First-principles data

1. rhombohedral Sb, at a pressure of 3 GPa: PBE+SOC (remark: doubtful) D(E) averaged from about 0.2 eV below to about 0.2 eV above EF 0.131 states/eV per atom